* MnFe₃Ni₄ (I4/mmm): DFT (r2SCAN) volume 11 A^3/atom
* PbSnS₂ (Pmc2₁): r2SCAN+rVV10 crystal density 6.42 g/cm3, formation energy ΔEcp relative to the most competing phases -2 meV/atom, cohesive energy per atom 3.78 eV atom⁻¹ [experiment: PbSnS2 (teallite, Pnma): density = 6.36 g/cm³ (measured specific gravity)]
* Cd₃Se₄ (P4̄2₁m): r2SCAN+D4 volume 27 A^3/atom
* beta-KSiH3 (Pnma): DFT (r2SCAN) formation energy -0.2 eV atom⁻¹
* In₇GeO₁₂ (R3̄): DFT (r2SCAN) net magnetization 0.0 μ_B/atom
* CaScO(BO3) (Pnma): a fit to the RPA's screening (on r2SCAN's bands) range-separation parameter of the model dielectric function 1.44 Å⁻¹
* Ir₂Pt₃P₁₀(101) (P2₁/c): DFT (r2SCAN) (remark: may be polar) surface energy σ 1.7 J/m^2
* GeSiTe₃ (C2): hybrid DFT (HSE06) calculated smallest direct band-gap energy Eg,dir 1.65 eV, crystal density 4.40 g/cm3